formula	symmetry	case	theory	result
KSbO2	C2/c	electrons	r2SCAN + SOC	Seebeck coefficient at 300 K (doping 1e+18 per cm³) -441 μV/K; Seebeck coefficient at 300 K (doping 1e+19 per cm³) -247 μV/K; Seebeck coefficient at 300 K (doping 1e+20 per cm³) -87 μV/K
beta-zinc(II) oxalate	-	valence-band holes	r2SCAN + SOC	Seebeck coefficient at 300 K (doping 1e+18 per cm³) 703 μV/K; Seebeck coefficient at 300 K (doping 1e+19 per cm³) 505 μV/K; Seebeck coefficient at 300 K (doping 1e+20 per cm³) 308 μV/K; Seebeck coefficient at 300 K (doping 1e+21 per cm³) 120 μV/K
SnZnLa	P6$_{3}$/mmc, No. 194	conduction electrons	HSE06 + SOC	Seebeck coefficient at 300 K (doping 1e+18 per cm³) -17 μV/K; Seebeck coefficient at 300 K (doping 1e+19 per cm³) -17 μV/K; Seebeck coefficient at 300 K (doping 1e+20 per cm³) -17 μV/K; Seebeck coefficient at 300 K (doping 1e+21 per cm³) -14 μV/K
BiHSe$_{2}$O$_{6}$	Cc, No. 9	valence-band holes	r2SCAN + SOC	Seebeck coefficient at 300 K (doping 1e+18 per cm³) 714 μV/K; Seebeck coefficient at 300 K (doping 1e+19 per cm³) 516 μV/K; Seebeck coefficient at 300 K (doping 1e+20 per cm³) 318 μV/K; Seebeck coefficient at 300 K (doping 1e+21 per cm³) 128 μV/K